First-principles data

rev-vdW-DF2 run on GaB3N2P2 (P3m1, No. 156) finished: effective mass of electrons = 0.39 m_0
WC run on InS (C2/m, No. 12), +1% biaxial strain parallel to (001) finished: effective mass of electrons = 0.25 m_0; vs lab value: unstrained InS (orthorhombic, Pnnm): electron mass = 0.4 m_e
optB88-vdW run on Pb3HfTi2O9 (Cmmm, No. 65), P = 2 GPa (remark: doubtful) finished: effective mass of electrons = 0.73 m_0
LDA (VWN) run on VReS4, two-dimensional (2D) nanosheet, strained -1% along both in-plane axes finished: effective mass of electrons = 0.53 m_0